Calculated properties

Crystal	Space group	System	Functional	Remark	Result	measured
TaTi2VSi4	Pmm2	at 12 GPa	PBEsol	-	density of states N(E) averaged over approximately E_F ± 0.2 eV 0.558 states/eV per atom	-
Cu3GaN	Pm-3m	-	PBE	-	density of states N(E) averaged over approximately E_F ± 0.2 eV 0.372 states/eV per atom	-
NiAl4	C2/m	under 10 GPa	LDA	-	density of states N(E) averaged over approximately E_F ± 0.2 eV 0.337 states/eV per atom	-
Ta2Nb2SSe7	-	2D form	r²SCAN	-	density of states N(E) averaged over approximately E_F ± 0.2 eV 0.538 states/eV per atom	-
CaCdPb	P-62m	using the CaCdSn cell parameters	PBE+D3(BJ)	-	density of states N(E) averaged over approximately E_F ± 0.2 eV 0.176 states/eV per atom	-
YCl	P-3m1	-	r2SCAN+D3(BJ)	-	density of states N(E) averaged over approximately E_F ± 0.2 eV 1.360 states/eV per atom; average electron speed at the Fermi level 2.041 10⁵ m/s	-
AuCrTe2	P-3m1	under biaxial strain of +2% in the (11-20) plane	PBE	-	density of states N(E) averaged over approximately E_F ± 0.2 eV 0.360 states/eV per atom; average electron speed at the Fermi level 5.130 10⁵ m/s; spin polarization near the Fermi level 30.97 %; largest atomic spin magnetic moment 3.244 μ_B; strain-induced change in total energy 4.150 meV atom⁻¹; ⟨σ_∥⟩ (tension positive) 1.354 GPa	-
BaCuRuAs2	I-4m2	-	PBE	-	density of states N(E) averaged over approximately E_F ± 0.2 eV 0.732 states/eV per atom	-
RuNiGeSi	Pm	-	PBE	doubtful	density of states N(E) averaged over approximately E_F ± 0.2 eV 0.254 states/eV per atom	-
WMoN2	P-3m1	+5.4% shear strain between [0001] and [11-20]	PBEsol	-	density of states N(E) averaged over approximately E_F ± 0.2 eV 0.442 states/eV per atom; average electron speed at the Fermi level 7.219 10⁵ m/s; strain-induced change in total energy 26.95 meV atom⁻¹; shear stress τ 16.13 GPa	-
Pt2GeSi	P4mm	-	MS2	-	density of states N(E) averaged over approximately E_F ± 0.2 eV 0.152 states/eV per atom; average electron speed at the Fermi level 7.992 10⁵ m/s	-
PbGe2C	P3m1	under 6 GPa	LDA	-	density of states N(E) averaged over approximately E_F ± 0.2 eV 0.423 states/eV per atom; average electron speed at the Fermi level 7.776 10⁵ m/s	-
FePd	R-3m	-	LAK	-	density of states N(E) averaged over approximately E_F ± 0.2 eV 0.728 states/eV per atom; average electron speed at the Fermi level 4.390 10⁵ m/s; spin polarization near the Fermi level -68.40 %; largest atomic spin magnetic moment 3.178 μ_B	FePd (CuAu type, P4/mmm): ordered moment 2.9 μB (for Fe, ordered state)
Pt2LiAg3H4	C2	-	PBE	-	density of states N(E) averaged over approximately E_F ± 0.2 eV 0.120 states/eV per atom	-
zinc-blende SnGe	-	-	r²SCAN	-	density of states N(E) averaged over approximately E_F ± 0.2 eV 0.024 states/eV per atom	-
Ta3NbC4	Cmmm	-	r²SCAN	-	density of states N(E) averaged over approximately E_F ± 0.2 eV 0.312 states/eV per atom	-
SrTi2HfO6	P4/mmm	-	PBE	-	density of states N(E) averaged over approximately E_F ± 0.2 eV 0.453 states/eV per atom	-
WVO4	Cmmm	-	PBEsol	-	density of states N(E) averaged over approximately E_F ± 0.2 eV 0.499 states/eV per atom; spin polarization near the Fermi level 46.68 %; largest atomic spin magnetic moment 1.572 μ_B	-
LaVO3	R-3c	sheared by +3% between the [11-20] and [1-100] axes	AM05	-	density of states N(E) averaged over approximately E_F ± 0.2 eV 0.545 states/eV per atom; spin polarization near the Fermi level 88.09 %; largest atomic spin magnetic moment 1.657 μ_B	unstrained LaVO3 (phase not stated): ordered moment 1.3 μB (for V, C-type antiferromagnetic phase, approximate)
MgCdZnTe3	P3m1	-	PBE	-	density of states N(E) averaged over approximately E_F ± 0.2 eV 0.335 states/eV per atom	-
Li2NbOsO6	R3	under biaxial strain of +1.2% in the (0001) plane	PBE+rVV10L	-	density of states N(E) averaged over approximately E_F ± 0.2 eV 0.577 states/eV per atom	-
MgCu3O4	P-43m	-	vdW-DF2	-	density of states N(E) averaged over approximately E_F ± 0.2 eV 1.091 states/eV per atom; largest atomic spin magnetic moment 0.002 μ_B	-
TaWMo2P4	Pmm2	under biaxial strain of +0.8% in the (001) plane	RPBE	-	density of states N(E) averaged over approximately E_F ± 0.2 eV 0.392 states/eV per atom; strain-induced change in total energy 2.572 meV atom⁻¹; ⟨σ_∥⟩ (tension positive) 3.324 GPa	-
NbWO4	Cmmm	under biaxial strain of +2.4% in the (001) plane	PBE	-	density of states N(E) averaged over approximately E_F ± 0.2 eV 0.499 states/eV per atom; strain-induced change in total energy 20.55 meV atom⁻¹; ⟨σ_∥⟩ (tension positive) 11.80 GPa	-
MnFePtNi	Pmmm	+2.4% uniaxial deformation along [100]	LDA	-	density of states N(E) averaged over approximately E_F ± 0.2 eV 1.345 states/eV per atom; spin polarization near the Fermi level 1.58 %; largest atomic spin magnetic moment 2.860 μ_B	-
Ag3AuCu2Sn2	Amm2	under 20 GPa	PBE+D3	-	density of states N(E) averaged over approximately E_F ± 0.2 eV 0.246 states/eV per atom	-
Co2CuAl3	C2/m	under biaxial strain of -1.2% in the (001) plane	PBEsol	-	density of states N(E) averaged over approximately E_F ± 0.2 eV 0.621 states/eV per atom; spin polarization near the Fermi level -26.25 %; largest atomic spin magnetic moment 0.548 μ_B	-
AgBiGe2P4	I-4	under biaxial strain of +1% in the (001) plane	PBEsol+D3(BJ)	-	density of states N(E) averaged over approximately E_F ± 0.2 eV 0.167 states/eV per atom	-
PtPdNi2Ge4	Pm	-1.2% uniaxial deformation along [010]	PBEsol	-	density of states N(E) averaged over approximately E_F ± 0.2 eV 0.321 states/eV per atom; applied uniaxial stress (σ > 0 for tension) -1.091 GPa	-
In4PSb3	P3m1	-	r²SCAN	-	density of states N(E) averaged over approximately E_F ± 0.2 eV 0.035 states/eV per atom	-
MgPtAgGa	F-43m	at 4 GPa	optB88-vdW	-	density of states N(E) averaged over approximately E_F ± 0.2 eV 0.320 states/eV per atom; average electron speed at the Fermi level 10.12 10⁵ m/s	-
Ba2MnFeO6	P4/mmm	under biaxial strain of +2% in the (001) plane	r²SCAN	-	density of states N(E) averaged over approximately E_F ± 0.2 eV 0.120 states/eV per atom; spin polarization near the Fermi level 71.05 %; largest atomic spin magnetic moment 3.120 μ_B	-